First-principles data

ωB97M-V//r²SCAN+rVV10 gives the reaction O-H* + Hf(MeCp)2Me(OMe) → O-Hf(MeCp)2(OMe)* + CH4 (Hf(MeCp)2Me(OMe) = methoxo(methyl)bis(methylcyclopentadienyl)hafnium) on dried amorphous SiO2 surface exposing strained Si sites (free OH density 1.4 nm⁻²) (1.45 nm² of surface per supercell) (remark: r2SCAN+rVV10 missed its lab check on barriers; one patch of a glass that a learned potential made; the slab has a lower form) a barrier height measured from the adsorbed state of 1.97 eV and an energy of the transition state with respect to the separated reactants of -0.43 eV. r²SCAN+rVV10 gives the reaction MoO2Cl2 → MoO2Cl* + Cl* on HfO2 (amorphous, 6.7 surface F per nm²) (1.19 nm² of surface per supercell) (remark: this method missed its lab check on barriers; includes a rearrangement of the surface; one patch of a glass that a learned potential made; the slab has a lower form) a barrier height measured from the adsorbed state of 1.31 eV. rev-vdW-DF2//r²SCAN+rVV10 gives the reaction GaMe3 → GaMe2* + Me* (GaMe3 = trimethylgallium) at a full inhibitor layer of butanethiol (bound by BuSH → C4H9S* + ½ H2; 5.6 per nm²) on clean (100) surface of TiN (1.78 nm² of surface per supercell) (remark: not checked against measurements; from a constrained structure, not a true saddle; its electronic state is in doubt; the inhibitors move aside, over an unknown barrier; the reference layer relaxed to a lower form) a barrier height measured from the adsorbed state of 3.71 eV.